Calculated properties

- 2×1 Si(001) surface (clean except at the reaction site), band of the Sn-H stretch of SnH bonded to three Si (one mode per cell) at the reacting site before the step Cl* + H* → HCl(g) (at neighbouring atoms of two dimers in one row (Si-Cl and Sn-H)), 2.4 nm² surface cell: rev-vdW-DF2 average interatomic distance in the bonds that stretch 1.735 Å
- wurtzite gallium nitride, point defect Cu(Ga), charge -1, spin 1/2, about Cs symmetry, nucleus: Cu with 4 N at 1.96 to 2.05 Å, part of the defect and with the most spin: hybrid DFT (HSE06) (remark: transition-metal guests' couplings missed their lab check; much of the isotropic part may be the PAW potential's error; the orbital term is left out, and may be large) copper-63 hyperfine interaction along the principal axis of weakest coupling 357 MHz, ⁶³Cu principal hyperfine coupling constant (intermediate in magnitude) -440 MHz, ⁶³Cu principal hyperfine coupling constant (largest in magnitude) -521 MHz, core-electron part A1c of the ⁶³Cu contact hyperfine coupling -217 MHz
- W6 cluster on Ta(110), best structure from the search, no reaction with the substrate: RPBE (remark: the same calculation in r2SCAN+rVV10 missed its lab check) Eb/n relative to isolated adatoms (positive = attractive) 0.63 eV, adatom detachment energy (one atom, final state an isolated adatom) 1.07 eV, energy per atom relative to the bulk metal 0.93 eV, cohesive energy per atom of the adsorbed cluster, including its bonding to the surface, vs. free atoms (positive = bound) 6.72 eV, E_4 + E_2 − EN (adsorbed clusters, N the total number of atoms) 1.19 eV, E_3 + E_3 − EN (adsorbed clusters, N the total number of atoms) 1.48 eV
- InGaZnO4 (amorphous), O atom (bonded to 1 In, 1 Ga and 1 Zn; 3.93 Å from the defect) at an O vacancy (charge +2; the missing O was bonded to 1 In and 2 Ga; nearest metals In at 2.1 Å, Ga at 2.6 Å, Ga at 2.7 Å, Ga at 2.8 Å and Zn at 3.0 Å): DFT (r2SCAN) (remark: such values missed their lab check; a learned potential made the glass; includes a lasting rearrangement of the glass; the sign means little, as η is near 1) ¹⁷O C_Q -4.32 MHz, electric field gradient asymmetry parameter 0.99
- O2 adsorbed on the α-quartz SiO2 (0001) surface (9.7 geminal silanols nm⁻²), associative (non-dissociative) adsorption at 0.70 nm⁻²: r²SCAN+rVV10 Bader charge on the adsorbate (net, positive for electron loss) -0.01 e, E_vac(after adsorption) − E_vac(before adsorption) -0.03 eV, magnitude of the net Hirshfeld spin moment on the adsorbate 1.98 Bohr magnetons
- corundum (alumina), F(O)–V(Al) complex, charge 0, spin 1, about C1 symmetry, nucleus: Al with 6 O at 1.85 to 1.99 Å, 1.86 Å from the atom with the most spin: r²SCAN on HSE06 geometries quadrupole coupling constant CQ(²⁷Al) -1.86 MHz, integrated spin magnetization in the atom's Voronoi volume -0.005 electrons
- hafnium silicate [I41/amd], point defect Bi(Hf), lowest-energy configuration for each charge state: hybrid DFT (HSE06) (remark: not checked against measurements) relaxation volume in charge state 0 8.0 Å^3
- tetragonal (P42/nmc) ZrO2 with Ge on 6.25% of the cation sites and uncompensated vacancies on 1.56% of the O sites, stress-free, one quasi-random Zr30Ge2O63 cell: r²SCAN+rVV10 (remark: this method missed its lab check) energy relative to the polar orthorhombic Pca2_1 phase -19.0 meV per formula unit